Computed values

HSE06@PBE gives MgCdS2 [R3m] a calculated band-gap energy of 2.89 eV.